Simulation summary

ordered Ba₀.₂₅Ca₀.₇₅S (space group Cmmm) by r²SCAN => ΔHf -2.39 eV per atom
Cr5Co (space group Cmmm) by PET-OMat-S (machine-learned potential) => min. optical phonon freq. at Γ (imag. as negative) 147.1 cm^-1
SrIrPdO₆ (space group P312) by vdW-DF-cx => N(E) within ~0.2 eV of EF 0.458 states/eV per atom, spin polarization ratio near the Fermi energy 1.94 %, highest spin magnetic moment among all atomic sites 1.040 μB
Sc8AsP5S2 (space group Immm) by SevenNet-l3i5 (machine-learned potential) => cell volume per atom 18.8 A^3/atom